{"compound": "MoTi3N4", "space_group": "Pmmm", "method": "MS-PBEl", "remark": "doubtful: it includes the strain energy of another functional's geometry", "ΔH_f [eV/atom]": -1.3}
{"compound": "Mg6GeO8", "space_group": "Fm-3m", "method": "DFT-r2SCAN", "average volume per atom [A^3/atom]": 10}